{"formula": "RhMgAgF6", "sg": "P-31c, No. 163", "case": "at 600 K", "xc": "r2SCAN meta-GGA", "median phonon group velocity (heat-carrying modes, minimum-κ direction) [km s⁻¹]": 1.3, "median relaxation time of heat-carrying phonons along the lowest-κ direction [ps]": 2.5}
{"formula": "β-Y2NCl3", "case": "at 300 K", "xc": "r2SCAN meta-GGA", "median heat-carrier speed in the most thermally conductive direction [km s⁻¹]": 2.2, "median lifetime of phonons carrying heat along the best-conducting direction [ps]": 7.5}
{"formula": "YPSe2S2", "sg": "P-1", "case": "at 600 K", "xc": "r2SCAN+rVV10", "median phonon group velocity (heat-carrying modes, minimum-κ direction) [km s⁻¹]": 1.1, "median relaxation time of heat-carrying phonons along the lowest-κ direction [ps]": 12}
{"formula": "WRu3", "sg": "P-6m2", "case": "at 300 K", "xc": "r2SCAN meta-GGA", "median phonon group velocity (heat-carrying modes, minimum-κ direction) [km s⁻¹]": 1.7, "median relaxation time of heat-carrying phonons along the lowest-κ direction [ps]": 12}
{"formula": "NdNaS2", "sg": "R-3m, No. 166", "case": "at 300 K", "xc": "r2SCAN meta-GGA", "median heat-carrier speed in the most thermally conductive direction [km s⁻¹]": 1.8, "median lifetime of phonons carrying heat along the best-conducting direction [ps]": 6.6}
{"formula": "PrP5", "sg": "P2_1/m, No. 11", "case": "at 300 K", "xc": "r2SCAN meta-GGA", "median phonon group velocity (heat-carrying modes, minimum-κ direction) [km s⁻¹]": 1.6, "median relaxation time of heat-carrying phonons along the lowest-κ direction [ps]": 17}
{"formula": "Pr2TiO5", "sg": "Pnma", "case": "at 300 K", "xc": "r2SCAN meta-GGA", "median phonon group velocity (heat-carrying modes, minimum-κ direction) [km s⁻¹]": 2.6, "median relaxation time of heat-carrying phonons along the lowest-κ direction [ps]": 23}
{"formula": "AgPtIrO6", "sg": "P-31c", "case": "at 600 K", "xc": "r2SCAN meta-GGA", "median phonon group velocity (heat-carrying modes, minimum-κ direction) [km s⁻¹]": 1.3, "median relaxation time of heat-carrying phonons along the lowest-κ direction [ps]": 8.9}
{"formula": "GeSbSe", "sg": "Pnna, No. 52", "case": "at 300 K", "xc": "r2SCAN+rVV10", "median heat-carrier speed in the most thermally conductive direction [km s⁻¹]": 1.3, "median lifetime of phonons carrying heat along the best-conducting direction [ps]": 29}
{"formula": "CaPtTeO6", "sg": "P312", "case": "at 300 K", "xc": "r2SCAN meta-GGA", "median phonon group velocity (heat-carrying modes, minimum-κ direction) [km s⁻¹]": 1.6, "median relaxation time of heat-carrying phonons along the lowest-κ direction [ps]": 20}
{"formula": "Mn3NiMgO8", "sg": "R-3m, No. 166", "case": "at 600 K", "xc": "r2SCAN+U", "median phonon group velocity (heat-carrying modes, minimum-κ direction) [km s⁻¹]": 2.7, "median relaxation time of heat-carrying phonons along the lowest-κ direction [ps]": 7.7}
{"formula": "CrTeS", "sg": "P3m1", "case": "at 300 K", "xc": "r2SCAN+rVV10", "median heat-carrier speed in the most thermally conductive direction [km s⁻¹]": 1.6, "median lifetime of phonons carrying heat along the best-conducting direction [ps]": 12}
{"formula": "CaSbAsO6", "sg": "P-31c, No. 163", "case": "at 600 K", "xc": "r2SCAN meta-GGA", "median phonon group velocity (heat-carrying modes, minimum-κ direction) [km s⁻¹]": 1.9, "median relaxation time of heat-carrying phonons along the lowest-κ direction [ps]": 6.8}
{"formula": "GaScBa2Se5", "sg": "Cmc2_1, No. 36", "case": "at 600 K", "xc": "r2SCAN+rVV10", "median heat-carrier speed in the most thermally conductive direction [km s⁻¹]": 1.4, "median lifetime of phonons carrying heat along the best-conducting direction [ps]": 4.4}
{"formula": "In3AgAs2S2", "sg": "P-4m2, No. 115", "case": "at 300 K", "xc": "r2SCAN+rVV10", "median heat-carrier speed in the most thermally conductive direction [km s⁻¹]": 1.3, "median lifetime of phonons carrying heat along the best-conducting direction [ps]": 8.1}
{"formula": "Mo2AlNaO8", "sg": "C2/c, No. 15", "case": "at 300 K", "xc": "r2SCAN meta-GGA", "median phonon group velocity (heat-carrying modes, minimum-κ direction) [km s⁻¹]": 1.4, "median relaxation time of heat-carrying phonons along the lowest-κ direction [ps]": 3.0}
{"formula": "HfMnSr2S5", "sg": "Cmc2_1, No. 36", "case": "at 300 K", "xc": "r2SCAN meta-GGA", "median heat-carrier speed in the most thermally conductive direction [km s⁻¹]": 1.5, "median lifetime of phonons carrying heat along the best-conducting direction [ps]": 5.3}
{"formula": "Y2BaTe4", "sg": "Pnma, No. 62", "case": "at 600 K", "xc": "r2SCAN+rVV10", "median phonon group velocity (heat-carrying modes, minimum-κ direction) [km s⁻¹]": 1.2, "median relaxation time of heat-carrying phonons along the lowest-κ direction [ps]": 7.3}
{"formula": "CrPSe3S", "sg": "C2/m, No. 12", "case": "at 600 K", "xc": "r2SCAN+rVV10", "median phonon group velocity (heat-carrying modes, minimum-κ direction) [km s⁻¹]": 1.2, "median relaxation time of heat-carrying phonons along the lowest-κ direction [ps]": 22}
{"formula": "SrTiO3", "sg": "P21/m", "case": "at 300 K", "xc": "r2SCAN meta-GGA", "median phonon group velocity (heat-carrying modes, minimum-κ direction) [km s⁻¹]": 2.4, "median relaxation time of heat-carrying phonons along the lowest-κ direction [ps]": 14}
{"formula": "GaTe", "sg": "R-3m, No. 166", "case": "at 300 K", "xc": "r2SCAN+rVV10", "median heat-carrier speed in the most thermally conductive direction [km s⁻¹]": 1.5, "median lifetime of phonons carrying heat along the best-conducting direction [ps]": 44}
{"formula": "PtCa2O4", "sg": "Cmmm, No. 65", "case": "at 600 K", "xc": "r2SCAN meta-GGA", "median phonon group velocity (heat-carrying modes, minimum-κ direction) [km s⁻¹]": 2.2, "median relaxation time of heat-carrying phonons along the lowest-κ direction [ps]": 9.2}
{"formula": "Nb3S4", "sg": "P63/m", "case": "at 600 K", "xc": "r2SCAN meta-GGA", "median heat-carrier speed in the most thermally conductive direction [km s⁻¹]": 2.2, "median lifetime of phonons carrying heat along the best-conducting direction [ps]": 5.6}
{"formula": "Nb2Cu3O8", "sg": "P-1, No. 2", "case": "at 300 K", "xc": "r2SCAN meta-GGA", "median heat-carrier speed in the most thermally conductive direction [km s⁻¹]": 2.1, "median lifetime of phonons carrying heat along the best-conducting direction [ps]": 4.7}